Compound, Space group, System, Theory, Remark, Highest zone-center phonon [cm⁻¹]
Mg₂CdZn₃Te₆, P3m1, -, r²SCAN, without LO-TO splitting, 290
CsKPbF₆, P312, -, SevenNet-l3i5 (machine-learned potential), without LO-TO splitting, 445
ZrNi2P2, I4/mmm, +0.5% biaxial strain in the (100) plane, CHGNet 0.3.0 (machine-learned potential), without LO-TO splitting, 301
Rb2CrBr4, I4/mmm, -, HSE, without LO-TO splitting, 227
LaAgGa₂, R3̄m, -, HSE12s, without LO-TO splitting, 182
YZnGa₅, P4/mmm, -, GGA-PBEsol, without LO-TO splitting, 222
RbIrSe₂, R3̄m, -, GGA-PBEsol, without LO-TO splitting, 218
zirconium dialuminide, P6/mmm, -, r²SCAN, without LO-TO splitting, 413
Al₃PAs₂, I4̄m2, under 1 GPa, GGA-PBEsol, without LO-TO splitting, 428
ZnVO₃, Cmcm, -, HSE, without LO-TO splitting, 1010
LaYCu4, F-43m, -, SevenNet-0 (machine-learned potential), without LO-TO splitting, 161
ordered Ba₀.₅Sr₀.₅Zn₂, P6/mmm, -, PET-OMat-S (machine-learned potential), without LO-TO splitting, 138
MgZn₂O₃, I4/mmm, under biaxial strain of -1.6% in the (001) plane, GGA-PBEsol, without LO-TO splitting, 503
Na₂YAsO₄, P2/m, -, HSE, without LO-TO splitting, 527
ZnRuGa, Cmcm, -, GGA-PBEsol, without LO-TO splitting, 260
HfNb2Mo, P4/mmm, -, optB88-vdW, without LO-TO splitting, 221